Simulation summary

Au7Zn2Ga (No. 15) / r2SCAN meta-GGA / 5d orbital population per Au atom (occupied states): 9.7 / occupied Au 5d band center relative to the Fermi level: -4.80 eV / 3d orbital population per Zn atom (occupied states): 10 / occupied Zn 3d band center relative to the Fermi level: -7.84 eV / 4s orbital population per Ga atom (occupied states): 1.4 / occupied Ga 4s band center relative to the Fermi level: -7.25 eV
GaSnIrS2 (Cm) / r2SCAN meta-GGA / 5d orbital population per Ir atom (occupied states): 8.0 / normalized first moment of the occupied Ir 5d projected density of states about the VBM: -2.25 eV / 3p orbital population per S atom (occupied states): 4.5 / normalized first moment of the occupied S 3p projected density of states about the VBM: -3.99 eV
Ca2Ir4GeP3 (No. 115) / r2SCAN meta-GGA / 3p orbital population per P atom (occupied states): 3.7 / occupied P 3p band center relative to the Fermi level: -5.39 eV
C6H14CuO8 (No. 14) / r2SCAN+rVV10 / 3d orbital population per Cu atom (occupied states): 9.2 / normalized first moment of the occupied Cu 3d projected density of states about the VBM: -1.99 eV / 1s orbital population per H atom (occupied states): 0.6 / normalized first moment of the occupied H 1s projected density of states about the VBM: -6.06 eV / 2p orbital population per C atom (occupied states): 2.5 / normalized first moment of the occupied C 2p projected density of states about the VBM: -6.05 eV
CaPd5In2 (No. 139) / r2SCAN meta-GGA / 4d orbital population per Pd atom (occupied states): 9.5 / occupied Pd 4d band center relative to the Fermi level: -2.79 eV / 5s orbital population per In atom (occupied states): 1.0 / occupied In 5s band center relative to the Fermi level: -6.59 eV / 5p orbital population per In atom (occupied states): 2.1 / occupied In 5p band center relative to the Fermi level: -3.81 eV
Y2Cu2O2SeS (No. 99) / r2SCAN meta-GGA / 4p orbital population per Se atom (occupied states): 4.9 / normalized first moment of the occupied Se 4p projected density of states about the VBM: -3.40 eV / 3p orbital population per S atom (occupied states): 4.9 / normalized first moment of the occupied S 3p projected density of states about the VBM: -4.16 eV
Tl2Ag2UTe4 (No. 12) / r2SCAN+rVV10 / 6s orbital population per Tl atom (occupied states): 1.9 / normalized first moment of the occupied Tl 6s projected density of states about the VBM: -5.05 eV / 6p orbital population per Tl atom (occupied states): 1.1 / 4d orbital population per Ag atom (occupied states): 9.9 / normalized first moment of the occupied Ag 4d projected density of states about the VBM: -4.30 eV / 6d orbital population per U atom (occupied states): 2.5
RbSc(SeO4)2 (No. 147) / r2SCAN meta-GGA / 2p orbital population per O atom (occupied states): 4.9 / normalized first moment of the occupied O 2p projected density of states about the VBM: -1.92 eV
K2UZr2Se6 (No. 12) / r2SCAN+rVV10 / 3p orbital population per K atom (occupied states): 6.0 / occupied K 3p band center relative to the Fermi level: -15.23 eV / 6d orbital population per U atom (occupied states): 2.3 / 5f orbital population per U atom (occupied states): 3.0 / occupied U 5f band center relative to the Fermi level: -1.01 eV / 4d orbital population per Zr atom (occupied states): 2.7
Heusler Co2TiSn (Fm-3m) / r2SCAN meta-GGA / 3d orbital population per Co atom (occupied states): 7.9 / occupied Co 3d band center relative to the Fermi level: -2.15 eV / 3d orbital population per Ti atom (occupied states): 3.0 / occupied Ti 3d band center relative to the Fermi level: -2.30 eV / 5s orbital population per Sn atom (occupied states): 1.3 / occupied Sn 5s band center relative to the Fermi level: -8.91 eV
La2Rh3IrSn4 (No. 115) / r2SCAN meta-GGA / 5d orbital population per La atom (occupied states): 2.0 / occupied La 5d band center relative to the Fermi level: -2.39 eV / 4f orbital population per La atom (occupied states): 0.2 / occupied La 4f band center relative to the Fermi level: -1.68 eV / 4d orbital population per Rh atom (occupied states): 8.5 / occupied Rh 4d band center relative to the Fermi level: -2.42 eV
C17H7BrMnNO4 (No. 2) / r2SCAN+rVV10 / 2p orbital population per N atom (occupied states): 3.5 / normalized first moment of the occupied N 2p projected density of states about the VBM: -5.32 eV / 1s orbital population per H atom (occupied states): 0.7 / normalized first moment of the occupied H 1s projected density of states about the VBM: -6.26 eV / 3d orbital population per Mn atom (occupied states): 5.9 / normalized first moment of the occupied Mn 3d projected density of states about the VBM: -1.84 eV
CsK2CoH6 (R-3) / r2SCAN meta-GGA / 1s orbital population per H atom (occupied states): 1.4 / normalized first moment of the occupied H 1s projected density of states about the VBM: -2.50 eV
Ti2TaZn (No. 123) / r2SCAN meta-GGA / 3d orbital population per Ti atom (occupied states): 3.0 / occupied Ti 3d band center relative to the Fermi level: -1.21 eV / 5d orbital population per Ta atom (occupied states): 4.2 / occupied Ta 5d band center relative to the Fermi level: -1.43 eV / 3d orbital population per Zn atom (occupied states): 9.9 / occupied Zn 3d band center relative to the Fermi level: -7.13 eV
In4Sn3Bi2 (C2/m) / r2SCAN+rVV10 / 5p orbital population per Sn atom (occupied states): 2.4 / occupied Sn 5p band center relative to the Fermi level: -2.98 eV / 6s orbital population per Bi atom (occupied states): 1.8 / occupied Bi 6s band center relative to the Fermi level: -10.77 eV / 6p orbital population per Bi atom (occupied states): 3.0 / occupied Bi 6p band center relative to the Fermi level: -2.70 eV
BaAg2BiS4 (No. 121) / r2SCAN+rVV10 / 4d orbital population per Ag atom (occupied states): 9.7 / occupied Ag 4d band center relative to the Fermi level: -4.27 eV / 5p orbital population per Ba atom (occupied states): 6.0 / occupied Ba 5p band center relative to the Fermi level: -12.55 eV / 6s orbital population per Bi atom (occupied states): 2.0 / occupied Bi 6s band center relative to the Fermi level: -10.76 eV